First-principles data

- layered hexagonal GaN co-doped with 16.7 cat% Be and 16.7 cat% Ti, held flat, zero pressure, one Ga₃₂Be₈Ti₈N₄₈ SQS: r²SCAN+rVV10 Q_Bader(Ga), mean 1.70 e, Q_Bader(Be), mean 1.74 e, Q_Bader(Ti), mean 2.05 e, Q_Bader(N), mean -1.76 e
- wurtzite GaN with Ca on 12.5% of the cation sites and Sn on 12.5% of the cation sites, stress-free, one quasi-random Ga36Ca6Sn6N48 cell: r²SCAN+rVV10 Q_Bader(Ga), mean 1.65 e